Simulation summary

Task: estimate the DFT-r2SCAN result for hexagonal Y2Co17 in P6_3/mmc, hexagonal.
Answer: largest atomic moment 1.93 μB, magnetisation 1.39 T, size of the spin polarisation at Fermi level 67 % and lead of parallel spins over the best other order 90 meV per magnetic atom
When it is measured, the saturation magnetisation is 1.27 T (Th2Ni17 type, 298 K).